DFT results

Compound, Space group, Theory, Remark, Excess enthalpy over a mechanical mixture of F-43m CdSe and F-43m CdS [meV atom⁻¹]
Cd4Se3S, P-43m, LDA (VWN), doubtful: it includes the strain energy of another functional's geometry, 4.178